Relaxed structures from a DFT study of these cases:
- C on O's site with added H near the interface of amorphous SiO2 on amorphous InGaZnO4 (model 2)
- C on O's site near the interface of amorphous SiO2 on amorphous InGaZnO4 (model 2)

They can include metastable forms and reference structures, such as a clean host or a free molecule. Learned potentials proposed many of the starting structures, and made any amorphous part.

A periodic cell (CGa20HIn20O149Si35Zn20, charge +7), relaxed in r2SCAN:
246
Lattice="11 0 0 0 11 0 0 0 26.7144" pbc="T T T"
O 3.898 9.195 0.121
Zn 10.46 3.301 0.277
O 7.388 3.511 0.48
O 6.524 1.135 0.551
O 6.581 6.675 0.56
O 6.924 9.239 0.837
O 9.733 10.447 0.929
Zn 5.526 10.517 0.86
Zn 2.903 7.707 1.019
Zn 10.899 5.971 1.069
Ga 2.666 10.568 1.139
Zn 8.277 0.813 1.305
Zn 2.437 2.865 1.31
Zn 10.968 0.812 1.409
O 10.314 7.825 1.633
O 0.916 4.262 1.695
O 1.632 9.114 1.687
O 8.996 5.367 1.821
O 3.816 6.278 1.751
O 9.613 2.349 1.871
O 1.781 1.055 1.968
In 8.636 9.113 2.184
O 4.178 10.75 2.168
In 5.703 6.614 2.456
In 7.867 3.466 2.618
O 3.252 3.285 3
Ga 0.592 8.297 2.982
O 8.299 0.005 3.179
O 7.467 7.685 3.242
In 2.747 5.324 3.278
In 0.021 3.493 3.404
O 6.76 5.127 3.529
O 6.562 2.157 3.564
Ga 8.544 6.051 3.551
O 1.229 6.759 3.694
Zn 2.213 1.491 3.862
O 10.5 9.525 3.88
Ga 4.27 10.249 3.928
Zn 4.8 2.667 4.001
Zn 10.019 0.472 4.192
O 9.277 4.211 4.212
O 0.421 1.745 4.382
O 4.435 6.318 4.369
O 5.99 10.143 4.511
Ga 7.15 0.713 4.607
O 3.179 8.956 4.576
O 3.838 0.93 4.652
O 9.646 6.986 4.746
O 1.538 4.421 4.972
Zn 6.743 8.476 5.013
Ga 5.82 5.273 5.312
Ga 9.664 8.735 5.315
O 8.817 1.289 5.522
O 4.537 3.87 5.644
Ga 3.481 7.468 5.578
In 0.338 6.091 5.702
O 6.808 6.808 5.935
O 8.163 9.421 6.037
O 7.244 4.33 6.226
In 9.254 3.246 6.289
Ga 2.768 3.884 6.29
O 6.39 1.208 6.38
H 2.852 9.687 6.437
O 2.002 6.886 6.585
In 4.428 0.738 6.694
O 10.904 8.688 6.685
O 0.505 10.831 6.719
O 2.697 2.106 6.896
O 9.829 5.187 6.866
Ga 8.089 5.913 7.007
O 4.422 6.84 7.055
O 3.49 9.899 7.138
C 0.461 9.671 7.284
Zn 8.172 0.724 7.366
Zn 6.396 3.018 7.366
Ga 1.018 1.488 7.521
O 10.995 2.947 7.525
Ga 8.073 8.972 7.878
O 2.475 4.561 8.041
O 8.805 7.34 8.047
O 8.197 2.534 8.124
Ga 3.052 6.361 8.235
Zn 5.826 7.14 8.275
O 0.994 9.427 8.416
O 8.884 10.432 8.539
O 6.423 8.882 8.714
O 4.459 0.817 8.771
Zn 0.307 4.449 8.826
O 7.157 5.621 8.783
Zn 3.389 2.812 8.852
O 5.36 3.324 8.916
In 2.971 10.367 9.148
O 1.614 1.093 9.215
O 10.803 6.282 9.336
O 4.538 6.191 9.64
O 2.483 7.559 9.606
Ga 8.873 6.165 9.671
Ga 0.662 7.805 9.708
Ga 8.619 2.694 9.917
Ga 5.798 4.821 9.866
O 9.961 1.485 10.217
O 9.273 4.388 10.299
Zn 9.63 10.597 10.313
In 5.289 1.492 10.581
Ga 0.687 1.882 10.636
O 0.986 3.727 10.719
O 3.604 2.685 10.767
In 6.81 8.923 10.753
O 10.966 9.116 10.801
O 7.294 2.097 11.094
O 8.152 7.165 11.069
O 3.271 10.464 11.116
Ga 3.723 7.079 11.193
O 5.856 10.682 11.473
O 6.09 4.777 11.638
Ga 2.637 3.899 11.678
O 8.477 9.822 11.704
Zn 10.46 4.683 11.924
O 5.385 7.879 11.909
In 1.476 10.028 12.04
O 3.136 5.602 12.147
O 0.888 1.043 12.221
O 10.957 6.499 12.239
In 9.663 8.13 12.43
O 2.763 8.202 12.373
Zn 7 3.396 12.675
In 7.392 0.379 12.756
In 6.811 6.35 12.805
In 4.308 9.644 12.96
Zn 1.418 7.053 13.317
O 2.481 3.44 13.422
O 6.049 1.979 13.509
O 8.13 4.74 13.498
O 10.387 3.579 13.586
O 0.357 8.928 13.61
O 9.071 0.782 13.792
O 8.232 7.504 13.846
In 0.874 2.125 13.994
O 2.457 10.411 13.967
O 5.669 10.605 14.206
In 3.455 5.042 14.3
O 5.29 6.177 14.346
Si 9.206 4.14 14.599
Si 5.534 1.127 14.832
Si 1.167 9.826 14.758
Si 9.51 0.012 15.129
O 0.167 0.069 15.082
O 2.132 6.499 15.074
O 8.896 9.532 15.143
O 4.04 1.554 15.235
O 8.387 3.01 15.39
Si 8.17 8.121 15.372
O 4.022 8.181 15.548
O 9.846 5.137 15.701
Si 5.306 7.184 15.672
O 6.591 8.125 15.708
O 1.57 2.544 15.801
O 1.495 8.913 16.02
O 6.553 1.308 16.065
Si 2.558 7.701 16.136
Si 3.093 2.434 16.213
O 3.826 3.989 16.185
O 9.104 0.73 16.489
Si 8.001 1.898 16.509
O 8.923 7.348 16.534
O 5.1 6.188 16.915
Si 9.427 5.913 17.086
Si 4.687 4.714 17.44
O 3.147 1.898 17.707
O 5.997 3.856 17.69
O 2.682 7.316 17.668
O 8.239 5.147 17.858
O 8.1 2.487 17.987
O 10.616 6.186 18.128
O 0.72 0.739 18.428
Si 7.436 3.876 18.442
O 3.775 4.73 18.738
Si 2.001 1.701 18.833
Si 2.674 7.791 19.232
O 1.4 3.124 19.289
O 9.818 9.747 19.272
O 3.032 9.352 19.404
Si 10.845 10.987 19.583
Si 10.895 6.501 19.707
O 1.228 7.396 19.807
O 2.869 0.981 19.999
O 7.316 3.869 20.031
O 3.77 6.955 20.064
Si 3.818 5.359 20.242
O 9.961 1.062 20.449
O 9.745 7.38 20.439
O 0.045 5.076 20.479
Si 2.554 10.472 20.479
Si 1.21 3.966 20.647
Si 9.312 8.922 20.612
O 0.96 10.358 20.593
O 2.57 4.745 21.047
O 5.152 4.999 21.021
O 7.729 8.934 21.015
Si 6.586 4.4 21.352
O 0.932 2.897 21.839
Si 9.425 0.485 21.868
O 9.843 9.871 21.893
O 3.196 10.285 21.935
O 7.808 0.419 22.041
O 7.503 5.561 21.983
Si 7.288 9.879 22.269
O 6.382 3.2 22.425
O 5.698 9.756 22.367
Si 4.431 10.575 22.884
O 10.077 1.396 23.046
O 4.833 1.119 23.084
Si 0.463 2.202 23.179
Si 8.318 5.775 23.325
O 9.637 4.803 23.366
O 9.029 7.229 23.394
Si 5.516 2.486 23.541
O 7.855 9.5 23.782
O 1.496 1.17 23.952
O 4.243 3.402 24.084
O 0.969 5.96 24.286
O 0.467 3.366 24.353
Si 10.816 4.827 24.419
Si 8.972 8.503 24.357
O 3.991 10.012 24.361
O 7.404 5.451 24.618
O 10.408 9.067 24.794
O 6.454 2.281 24.885
O 3.196 7.461 24.918
Si 2.13 6.321 25.341
O 5.718 8.252 25.306
Si 4.169 8.722 25.259
Si 1.453 1.208 25.549
Si 3.664 3.549 25.55
O 2.892 4.944 25.806
O 8.346 7.893 25.833
O 10.206 4.949 26.016
O 2.615 2.333 26.091
O 1.741 10.737 26.233
O 0.11 1.666 26.339
Si 6.842 8.052 26.421
Si 6.285 2.543 26.454
In 8.081 5.388 26.488
In 0.123 9.055 26.634
O 4.824 3.274 26.691
O 1.364 6.969 26.67

A periodic cell (CGa20HIn20O149Si35Zn20, charge +7), relaxed in r2SCAN:
246
Lattice="11 0 0 0 11 0 0 0 26.7144" pbc="T T T"
O 3.897 9.192 0.119
Zn 10.518 3.312 0.171
O 7.359 3.55 0.486
O 6.515 1.156 0.552
O 6.634 6.683 0.566
O 6.914 9.25 0.827
Zn 5.513 10.526 0.817
O 9.716 10.467 0.926
Zn 2.889 7.709 1.031
Zn 10.963 5.992 1.102
Ga 2.65 10.598 1.124
Zn 8.263 0.821 1.31
Zn 2.489 2.925 1.285
Zn 10.965 0.829 1.364
O 0.87 4.177 1.5
O 10.297 7.87 1.646
O 3.81 6.271 1.718
O 1.62 9.136 1.67
O 9.591 2.353 1.833
O 9.07 5.382 1.786
O 1.767 1.099 1.943
O 4.173 10.813 2.122
In 8.619 9.131 2.183
In 5.717 6.626 2.434
In 7.9 3.477 2.6
O 3.241 3.349 2.991
Ga 0.607 8.329 2.992
In 0.052 3.459 3.231
O 8.297 10.994 3.197
O 7.471 7.714 3.263
In 2.937 5.457 3.44
O 6.899 5.141 3.492
Ga 8.597 6.108 3.471
O 1.105 6.636 3.48
O 6.583 2.171 3.552
Zn 2.211 1.552 3.847
Zn 4.796 2.663 3.938
Ga 4.209 10.25 3.866
O 10.547 9.535 3.962
Zn 10.035 0.486 4.229
O 9.458 4.296 4.21
O 4.666 6.387 4.286
O 0.412 1.808 4.367
O 3.09 8.904 4.361
O 5.914 10.123 4.521
Ga 7.115 0.691 4.59
O 3.826 0.94 4.611
O 9.569 7.036 4.79
O 1.719 4.507 5.01
Zn 6.658 8.422 5.018
Ga 5.892 5.296 5.227
In 0.25 5.936 5.425
Ga 9.62 8.787 5.366
O 8.775 1.271 5.523
O 4.614 3.919 5.547
Ga 3.141 8.291 6.073
O 8.061 9.373 6.07
In 9.218 3.236 6.225
O 7.326 4.359 6.161
O 6.659 6.828 6.159
O 6.342 1.212 6.346
Ga 2.937 3.98 6.346
O 1.53 7.285 6.504
In 4.403 0.638 6.644
O 0.359 0.078 6.706
O 2.763 2.179 6.846
O 9.868 5.201 6.855
H 0.86 7.867 6.926
O 10.696 8.969 6.876
Ga 8.097 5.906 7.054
O 4.032 7.059 7.126
O 3.349 9.872 7.061
Zn 6.337 3.042 7.273
Zn 8.088 0.727 7.378
C 0.329 9.979 7.378
Ga 1.076 1.641 7.46
O 10.906 2.959 7.476
O 2.26 4.762 7.931
Ga 8.026 8.925 7.921
O 8.095 2.548 8.132
Zn 5.739 7.101 8.065
O 8.78 7.3 8.123
O 5.008 3.751 8.407
Zn 0.242 4.632 8.399
Ga 3.031 6.336 8.492
O 0.892 9.787 8.484
O 8.731 10.435 8.593
O 4.504 0.83 8.764
O 7.118 5.55 8.794
O 6.371 8.768 8.775
Zn 3.464 2.629 8.868
In 2.897 10.402 9.022
O 1.734 1.371 9.18
O 10.656 6.098 9.471
Ga 8.742 6.03 9.748
O 4.534 6.245 9.697
Ga 5.684 4.728 9.794
O 2.322 7.426 9.828
Ga 8.526 2.582 9.935
O 9.944 1.424 10.204
Zn 9.684 10.495 10.265
Ga 0.58 7.336 10.405
O 9.043 4.272 10.516
Ga 0.644 1.918 10.611
O 3.939 2.895 10.754
O 1.051 3.711 10.839
In 6.78 8.783 10.799
In 4.989 1.103 10.852
O 0.008 9.068 10.914
O 7.158 1.877 11.043
O 3.276 10.601 10.973
O 8.188 7.105 11.168
Ga 3.804 7.045 11.308
O 6.093 4.714 11.553
Ga 2.714 3.856 11.691
O 8.458 9.78 11.677
O 5.776 10.415 11.742
Zn 10.516 4.635 11.809
In 1.599 10.045 12.035
O 0.103 6.568 12.111
O 5.458 7.72 12.076
O 0.919 1.036 12.193
O 3.079 5.606 12.236
O 2.879 8.258 12.433
Zn 6.933 3.273 12.529
In 9.663 8.222 12.534
In 7.416 0.332 12.734
In 6.907 6.19 12.803
O 2.639 3.313 13.42
Zn 1.517 7.056 13.369
In 4.425 9.417 13.378
O 5.981 1.87 13.453
O 10.479 3.669 13.557
O 8.032 4.519 13.579
O 0.449 8.864 13.651
O 9.087 0.736 13.789
O 8.395 7.267 13.899
In 0.909 2.142 13.954
O 2.5 10.412 13.999
In 3.5 4.947 14.334
O 5.349 6.031 14.353
O 5.776 10.555 14.435
Si 9.261 4.097 14.592
Si 1.208 9.814 14.784
Si 5.567 1.12 14.871
O 8.958 9.416 14.968
O 0.166 0.018 15.108
O 2.197 6.457 15.112
Si 9.508 10.932 15.111
O 4.056 1.483 15.273
Si 8.251 8.017 15.356
O 8.752 2.869 15.477
O 4.116 8.111 15.454
O 9.821 5.203 15.643
Si 5.389 7.061 15.64
O 6.654 8.029 15.611
O 1.598 2.539 15.774
O 6.582 1.519 16.047
O 1.605 8.906 16.034
Si 2.644 7.678 16.141
Si 3.111 2.386 16.224
O 3.893 3.921 16.208
O 8.983 0.503 16.504
Si 8.09 1.847 16.538
O 8.948 7.371 16.624
O 5.163 6.128 16.917
Si 9.449 5.894 17.086
Si 4.724 4.662 17.474
O 3.138 1.858 17.716
O 2.847 7.354 17.671
O 6.016 3.821 17.837
O 8.268 5.088 17.822
O 8.164 2.437 18.016
O 10.652 6.133 18.118
O 0.72 0.717 18.418
Si 7.506 3.827 18.487
O 3.724 4.746 18.701
Si 1.991 1.682 18.842
O 1.398 3.115 19.277
Si 2.75 7.788 19.251
O 9.814 9.732 19.26
O 3.107 9.343 19.454
Si 10.854 10.956 19.576
Si 10.94 6.494 19.689
O 1.274 7.392 19.734
O 2.851 0.975 20.019
O 7.48 3.845 20.08
O 3.803 6.922 20.106
Si 3.84 5.318 20.227
O 9.991 1.045 20.439
O 9.791 7.372 20.419
O 0.1 5.087 20.484
Si 2.567 10.461 20.505
Si 1.236 3.949 20.645
Si 9.324 8.905 20.607
O 0.974 10.3 20.562
O 5.215 4.901 20.889
O 7.742 8.905 21.006
O 2.616 4.691 21.054
Si 6.646 4.383 21.343
O 0.927 2.877 21.819
Si 9.43 0.475 21.852
O 9.853 9.862 21.881
O 7.811 0.407 21.988
O 7.47 5.608 21.979
O 3.182 10.306 21.974
Si 7.284 9.872 22.241
O 5.691 9.76 22.319
O 6.421 3.208 22.434
Si 4.449 10.584 22.889
O 10.064 1.395 23.031
O 4.87 1.125 23.076
Si 0.45 2.204 23.167
O 9.638 4.839 23.303
Si 8.317 5.81 23.308
O 9.031 7.263 23.376
Si 5.537 2.498 23.543
O 7.844 9.52 23.76
O 1.493 1.177 23.924
O 4.254 3.41 24.061
O 0.973 5.98 24.244
O 0.446 3.385 24.318
Si 8.971 8.536 24.344
Si 10.807 4.857 24.371
O 4.04 10.026 24.373
O 7.419 5.477 24.606
O 10.403 9.11 24.782
O 6.462 2.304 24.893
O 3.186 7.482 24.891
Si 2.121 6.34 25.315
O 5.716 8.226 25.307
Si 4.173 8.721 25.263
Si 1.452 1.204 25.522
Si 3.651 3.559 25.519
O 2.886 4.959 25.763
O 8.354 7.926 25.817
O 10.199 4.981 25.955
O 2.598 2.346 26.053
O 1.751 10.741 26.209
O 0.079 1.635 26.273
Si 6.853 8.059 26.415
Si 6.273 2.566 26.461
In 8.116 5.395 26.471
O 1.351 6.99 26.644
In 0.101 9.06 26.632
O 4.798 3.279 26.676

A periodic cell (CGa20HIn20O149Si35Zn20, charge +7), relaxed in r2SCAN:
246
Lattice="11 0 0 0 11 0 0 0 26.7144" pbc="T T T"
O 3.865 9.219 0.124
Zn 10.459 3.334 0.278
O 6.507 1.155 0.511
O 7.363 3.542 0.485
O 6.581 6.692 0.603
Zn 5.495 10.547 0.818
O 6.885 9.254 0.865
Zn 2.87 7.764 1.045
O 9.711 10.47 0.953
Zn 10.902 6.007 1.067
Ga 2.626 10.641 1.134
Zn 8.248 0.832 1.282
Zn 2.43 2.976 1.349
Zn 10.934 0.865 1.404
O 0.825 4.242 1.604
O 10.291 7.854 1.657
O 1.58 9.183 1.694
O 9.021 5.389 1.817
O 3.754 6.336 1.798
O 9.569 2.35 1.861
O 1.742 1.13 1.972
O 4.154 10.86 2.111
In 8.602 9.139 2.205
In 5.673 6.637 2.487
In 7.884 3.461 2.62
O 3.193 3.433 3.047
Ga 0.575 8.354 3.005
O 8.232 0.027 3.174
O 7.481 7.699 3.304
In 0.078 3.558 3.396
O 6.514 2.188 3.522
O 6.825 5.134 3.504
In 2.838 5.529 3.495
Ga 8.56 6.06 3.517
O 1.033 6.742 3.721
Zn 2.131 1.479 3.888
Zn 4.738 2.678 3.929
O 10.36 9.472 3.921
Ga 4.18 10.273 3.853
Zn 9.943 0.493 4.194
O 9.332 4.237 4.226
O 3.088 8.867 4.248
O 0.344 1.779 4.384
O 4.588 6.367 4.382
O 5.89 10.124 4.476
Ga 7.052 0.725 4.57
O 3.788 0.96 4.588
O 1.566 4.48 5.014
Zn 6.567 8.431 5.019
O 9.374 6.901 5.061
Ga 5.862 5.253 5.234
Ga 9.507 8.751 5.377
O 8.731 1.253 5.532
O 4.597 3.877 5.669
In 0.355 6.123 5.734
Ga 3.153 8.278 5.98
O 6.626 6.821 6.119
O 7.979 9.391 6.109
O 7.349 4.396 6.175
O 6.274 1.266 6.284
In 9.271 3.186 6.289
Ga 2.816 3.868 6.266
In 4.312 0.717 6.668
Ga 8.283 6.022 6.7
O 1.954 7.005 6.66
O 10.809 8.729 6.676
O 2.687 2.104 6.846
O 0.319 10.899 6.761
O 3.253 9.92 6.872
O 9.934 5.144 6.95
Zn 7.96 0.692 7.347
Zn 6.356 3.081 7.268
C 0.334 9.729 7.307
O 4.248 7.537 7.417
O 10.962 2.887 7.55
Ga 1.048 1.459 7.55
Ga 7.834 8.945 7.937
O 2.506 4.604 7.97
O 8.128 2.505 8.093
Zn 5.92 6.824 8.129
O 8.601 7.305 8.051
Ga 3.001 6.377 8.259
O 0.836 9.519 8.44
O 4.907 0.32 8.639
O 8.525 10.423 8.671
O 5.249 3.195 8.82
Zn 0.036 4.476 8.771
In 4.015 9.395 8.758
Zn 3.201 2.949 8.942
O 7.067 5.448 8.908
O 6.19 8.673 8.873
O 1.781 1.427 9.23
O 10.72 6.362 9.343
Ga 8.767 6.099 9.636
O 2.461 7.577 9.621
Ga 0.622 7.909 9.565
O 4.428 6.024 9.675
H 2.577 0.157 9.824
Ga 8.588 2.62 9.873
Ga 5.697 4.636 9.913
O 9.963 1.433 10.191
O 9.337 4.313 10.206
O 2.965 10.377 10.313
Zn 9.589 10.552 10.304
In 5.273 1.341 10.394
Ga 0.662 1.925 10.622
O 3.747 2.728 10.805
O 1.018 3.749 10.801
O 10.93 9.106 10.81
In 6.774 8.845 10.871
O 7.246 2.005 11.049
O 8.152 7.106 11.082
Ga 3.773 6.983 11.224
O 5.654 10.567 11.564
Ga 2.676 3.859 11.726
O 6.022 4.674 11.691
O 8.428 9.784 11.723
Zn 10.494 4.646 11.909
In 1.615 9.989 11.864
O 5.424 7.728 12.029
O 1.021 1.001 12.144
O 3.05 5.616 12.241
O 10.951 6.435 12.316
O 2.895 8.281 12.297
In 9.71 8.095 12.394
In 7.32 0.327 12.739
Zn 6.974 3.297 12.669
In 6.905 6.228 12.789
Zn 1.489 6.995 13.247
O 8.212 4.624 13.425
In 4.4 9.381 13.379
O 2.617 3.349 13.457
O 0.465 8.893 13.504
O 6.093 1.916 13.604
O 10.472 3.499 13.582
O 9.031 0.744 13.746
O 8.292 7.441 13.83
O 2.531 10.415 13.857
In 0.973 2.057 13.958
In 3.522 4.973 14.343
O 5.803 10.536 14.338
O 5.386 6.064 14.363
Si 9.276 4.065 14.571
Si 1.221 9.82 14.632
Si 5.615 1.072 14.933
O 0.203 0.048 14.955
O 2.225 6.499 15.045
O 8.972 9.488 15.105
Si 9.537 10.99 15.062
O 4.102 1.423 15.333
Si 8.257 8.073 15.344
O 8.429 2.972 15.384
O 4.14 8.149 15.417
O 9.887 5.086 15.672
Si 5.408 7.091 15.656
O 6.675 8.05 15.708
O 1.636 2.457 15.79
O 1.616 8.952 15.91
Si 2.641 7.72 16.073
O 6.614 1.293 16.169
Si 3.145 2.358 16.247
O 3.906 3.907 16.192
O 9.186 0.702 16.447
Si 8.087 1.875 16.528
O 9.023 7.319 16.507
O 5.113 6.146 16.909
Si 9.476 5.867 17.059
Si 4.714 4.668 17.462
O 2.811 7.425 17.612
O 3.171 1.901 17.764
O 6.019 3.837 17.805
O 8.252 5.135 17.81
O 8.193 2.49 17.995
O 10.65 6.124 18.12
O 0.735 0.755 18.436
Si 7.504 3.864 18.47
O 3.716 4.753 18.689
Si 2.002 1.719 18.87
Si 2.73 7.835 19.2
O 1.401 3.148 19.305
O 9.805 9.776 19.264
O 3.089 9.388 19.422
Si 10.856 10.993 19.581
Si 10.934 6.52 19.681
O 1.262 7.427 19.699
O 3.792 6.966 20.037
O 2.845 1.007 20.057
O 7.458 3.87 20.065
Si 3.835 5.366 20.199
O 9.787 7.407 20.408
O 9.997 1.079 20.454
O 0.105 5.129 20.505
Si 2.56 10.481 20.505
Si 9.323 8.939 20.607
O 0.967 10.32 20.567
Si 1.243 3.994 20.667
O 5.222 4.988 20.86
O 7.742 8.938 21.016
O 2.625 4.746 21.053
Si 6.625 4.412 21.329
Si 9.44 0.502 21.866
O 0.945 2.932 21.853
O 9.855 9.887 21.888
O 7.821 0.436 22.015
O 7.475 5.604 21.992
O 3.18 10.291 21.969
O 5.695 9.796 22.332
Si 7.288 9.901 22.256
O 6.346 3.238 22.409
Si 4.436 10.601 22.891
O 10.081 1.421 23.042
O 4.827 1.15 23.076
Si 0.459 2.239 23.189
Si 8.295 5.81 23.335
O 9.615 4.839 23.357
O 9.007 7.264 23.405
Si 5.49 2.526 23.537
O 7.834 9.533 23.777
O 1.497 1.216 23.962
O 4.207 3.425 24.085
O 0.947 5.997 24.288
O 0.444 3.406 24.354
Si 10.789 4.867 24.419
Si 8.944 8.537 24.371
O 4.027 10.043 24.376
O 7.381 5.487 24.626
O 10.376 9.107 24.808
O 6.439 2.339 24.873
O 3.167 7.503 24.896
Si 2.108 6.364 25.341
O 5.693 8.245 25.333
Si 4.152 8.742 25.27
Si 1.428 1.256 25.56
Si 3.635 3.584 25.555
O 2.881 4.992 25.804
O 8.318 7.928 25.846
O 10.175 4.99 26.005
O 2.574 2.389 26.114
O 1.723 10.781 26.23
O 0.058 1.684 26.316
Si 6.266 2.579 26.447
In 8.067 5.406 26.494
Si 6.818 8.065 26.45
In 0.089 9.09 26.649
O 4.802 3.304 26.687
O 1.344 7.021 26.669

A periodic cell (CGa20HIn20O149Si35Zn20, charge +7), relaxed in r2SCAN:
246
Lattice="11 0 0 0 11 0 0 0 26.7144" pbc="T T T"
O 3.871 9.23 0.128
Zn 10.459 3.331 0.196
O 6.502 1.163 0.539
O 7.329 3.564 0.477
O 6.579 6.703 0.595
O 6.903 9.262 0.885
Zn 5.501 10.544 0.864
Zn 10.897 6.024 1.047
Zn 2.861 7.77 1.028
O 9.718 10.474 0.994
Ga 2.626 10.641 1.139
Zn 8.243 0.813 1.314
Zn 2.435 2.971 1.334
Zn 10.927 0.887 1.428
O 0.829 4.247 1.537
O 10.295 7.865 1.668
O 1.582 9.183 1.702
O 9.542 2.382 1.805
O 9.02 5.401 1.804
O 3.743 6.34 1.773
O 1.75 1.135 1.96
O 4.144 10.825 2.143
In 8.612 9.13 2.253
In 5.662 6.63 2.468
In 7.841 3.452 2.596
O 3.209 3.429 3.024
Ga 0.589 8.355 3.021
O 8.246 0.011 3.211
In 10.982 3.568 3.272
O 7.468 7.678 3.319
O 6.509 2.162 3.526
O 6.803 5.118 3.488
In 2.839 5.511 3.466
Ga 8.542 6.045 3.516
O 1.021 6.708 3.678
Zn 2.094 1.521 3.892
Zn 4.733 2.659 3.921
Ga 4.129 10.271 3.894
O 10.365 9.412 3.992
O 9.296 4.249 4.201
Zn 9.994 0.425 4.332
O 0.287 1.832 4.272
O 4.583 6.362 4.344
O 2.966 8.924 4.324
O 5.845 10.104 4.508
Ga 7.046 0.694 4.578
O 3.745 0.976 4.596
O 1.583 4.472 4.99
Zn 6.533 8.395 5.028
O 9.354 6.89 5.101
Ga 5.836 5.246 5.219
Ga 9.533 8.718 5.476
O 8.699 1.183 5.594
O 4.574 3.881 5.672
In 0.327 6.057 5.652
Ga 2.946 8.41 6.075
O 7.941 9.324 6.117
O 7.344 4.377 6.151
O 6.553 6.788 6.165
O 0.425 0.018 6.278
O 6.234 1.294 6.263
In 9.243 3.115 6.283
Ga 2.796 3.866 6.26
In 4.275 0.785 6.678
Ga 8.26 5.985 6.708
O 1.753 7.113 6.697
O 2.659 2.129 6.875
O 9.926 5.069 6.883
O 10.607 9.021 6.969
O 3.144 10.03 6.973
C 0.089 10.187 7.214
Zn 6.346 3.118 7.277
Zn 7.79 0.677 7.419
O 4.075 7.602 7.485
Ga 1.047 1.379 7.609
O 10.918 2.788 7.562
O 2.356 4.651 7.943
Ga 7.817 8.864 7.932
O 8.09 2.493 8.129
Zn 5.788 6.761 8.13
O 8.564 7.222 8.077
Ga 2.804 6.442 8.278
O 0.262 10.595 8.403
Zn 0.143 4.451 8.519
O 5.002 0.354 8.622
In 4.126 9.458 8.741
O 8.282 10.39 8.75
O 5.174 3.209 8.761
O 6.974 5.388 8.917
O 6.147 8.589 8.867
Zn 3.172 3.031 8.956
O 1.85 1.57 9.289
O 10.562 6.075 9.349
H 2.552 0.175 9.749
O 4.383 6.02 9.653
Ga 8.636 5.961 9.686
O 2.249 7.328 9.81
Ga 8.547 2.571 9.918
Ga 5.598 4.591 9.949
Zn 9.704 10.465 10.077
O 9.933 1.403 10.246
O 2.913 10.358 10.204
Ga 0.496 7.25 10.34
In 5.218 1.355 10.409
O 9.052 4.253 10.494
Ga 0.624 1.946 10.633
O 3.852 2.912 10.824
In 6.786 8.858 10.839
O 10.931 8.998 10.783
O 0.985 3.757 10.899
O 7.174 1.962 11.069
O 8.162 7.114 11.104
Ga 3.769 6.958 11.218
O 5.592 10.547 11.557
O 5.993 4.694 11.715
O 8.429 9.83 11.67
Ga 2.647 3.873 11.771
In 1.601 9.975 11.791
Zn 10.412 4.611 11.904
O 5.431 7.731 12.011
O 1.037 0.989 12.132
O 0.051 6.535 12.073
O 3.014 5.641 12.293
O 2.904 8.304 12.261
In 9.649 8.236 12.456
In 7.322 0.355 12.692
Zn 6.967 3.315 12.657
In 6.913 6.236 12.781
Zn 1.542 7.032 13.264
In 4.422 9.418 13.314
O 2.641 3.335 13.491
O 8.192 4.62 13.479
O 0.472 8.856 13.505
O 6.106 1.928 13.615
O 10.497 3.559 13.614
O 9.017 0.746 13.751
O 2.529 10.413 13.806
In 0.974 2.058 13.949
O 8.36 7.376 13.862
O 5.824 10.538 14.32
In 3.542 4.97 14.362
O 5.393 6.07 14.355
Si 9.277 4.077 14.605
Si 1.237 9.826 14.605
O 0.201 0.041 14.923
Si 5.635 1.067 14.931
O 2.222 6.506 15.05
O 9.002 9.46 15.051
Si 9.536 10.981 15.051
O 4.118 1.402 15.342
O 8.494 2.95 15.426
Si 8.274 8.058 15.359
O 4.146 8.152 15.413
Si 5.412 7.096 15.645
O 9.88 5.125 15.686
O 6.685 8.052 15.676
O 1.642 2.419 15.789
O 1.636 8.972 15.892
Si 2.652 7.735 16.072
O 6.629 1.289 16.172
Si 3.154 2.34 16.246
O 3.917 3.893 16.195
O 9.181 0.65 16.456
Si 8.105 1.848 16.547
O 9.004 7.339 16.565
O 5.122 6.142 16.896
Si 9.48 5.88 17.091
Si 4.731 4.662 17.458
O 2.809 7.435 17.611
O 3.176 1.9 17.769
O 6.04 3.835 17.798
O 8.279 5.115 17.842
O 8.2 2.462 18.015
O 10.666 6.143 18.134
O 0.736 0.76 18.435
Si 7.517 3.842 18.484
O 3.734 4.75 18.685
Si 2.005 1.722 18.872
Si 2.744 7.839 19.202
O 1.404 3.152 19.307
O 9.804 9.781 19.267
O 3.1 9.392 19.423
Si 10.858 10.996 19.581
Si 10.949 6.529 19.699
O 1.283 7.427 19.718
O 3.816 6.965 20.024
O 2.844 1.009 20.061
O 7.456 3.846 20.077
Si 3.847 5.366 20.195
O 9.803 7.418 20.423
O 10.003 1.087 20.453
O 0.109 5.133 20.512
Si 2.562 10.482 20.506
Si 9.329 8.948 20.616
O 0.97 10.316 20.561
Si 1.249 3.998 20.669
O 5.226 4.978 20.863
O 2.631 4.755 21.045
O 7.748 8.94 21.023
Si 6.631 4.409 21.337
Si 9.437 0.514 21.864
O 0.953 2.941 21.86
O 9.859 9.901 21.892
O 7.817 0.442 22.006
O 7.48 5.613 21.979
O 3.18 10.289 21.969
O 5.696 9.796 22.333
Si 7.289 9.907 22.258
O 6.359 3.246 22.429
Si 4.436 10.603 22.889
O 10.069 1.44 23.038
O 4.827 1.154 23.059
Si 0.453 2.247 23.191
O 9.628 4.86 23.326
Si 8.302 5.823 23.322
O 9.006 7.28 23.402
Si 5.489 2.524 23.54
O 7.839 9.548 23.779
O 1.484 1.215 23.956
O 4.204 3.423 24.08
O 0.96 6.007 24.267
O 0.431 3.415 24.357
Si 10.792 4.887 24.398
Si 8.945 8.549 24.374
O 4.027 10.053 24.375
O 7.391 5.486 24.61
O 10.376 9.12 24.815
O 6.424 2.32 24.882
O 3.183 7.508 24.903
Si 2.113 6.372 25.332
O 5.705 8.275 25.34
Si 4.16 8.756 25.275
Si 3.62 3.581 25.546
Si 1.423 1.238 25.555
O 2.876 4.993 25.791
O 8.322 7.936 25.847
O 10.168 5.014 25.978
O 2.558 2.386 26.096
O 1.729 10.769 26.226
O 0.049 1.656 26.307
Si 6.249 2.574 26.453
In 8.063 5.417 26.485
Si 6.827 8.085 26.459
O 4.779 3.29 26.686
O 1.338 7.032 26.651
In 0.078 9.106 26.663
